compound & symmetry & functional & result \\
\hline
C11H8N2OPbS & P-1 & r2SCAN+rVV10 & mean net atomic charge of N from Bader analysis -1.39 e; mean net atomic charge of H from Bader analysis 0.05 e; mean net atomic charge of Pb from Bader analysis 1.38 e; mean net atomic charge of C from Bader analysis 0.18 e; mean net atomic charge of O from Bader analysis -1.24 e; mean net atomic charge of S from Bader analysis 0.16 e \\
MgNbNiIr & F-43m & r2SCAN meta-GGA & mean net atomic charge of Mg from Bader analysis 1.60 e; mean net atomic charge of Nb from Bader analysis 1.26 e; mean net atomic charge of Ni from Bader analysis -0.63 e; mean net atomic charge of Ir from Bader analysis -2.24 e \\